DFT results

At the DD-PBE0 on HSE06 geometries level, F at an interstitial site neighboring a Cl-for-C substitution (F_i–Cl_C) in 4H-CSi in P63mc (4H host, -1 charge state, spin-1/2 center at the carbon h site, symmetry close to C1) shows a total spin population on the C atoms of 0.30 electrons, a total spin population on the Cl atoms of 0.02 electrons, a total spin population on the F atoms of 0.00 electrons and a total spin population on the Si atoms of 0.68 electrons. According to r²SCAN on HSE06 geometries, substitutional S (S_C) in diamond (C) (spin-1/2 defect with charge +1 in a roughly C_3v configuration) has a total spin population on the C atoms of 0.64 electrons and a total spin population on the S atoms of 0.36 electrons.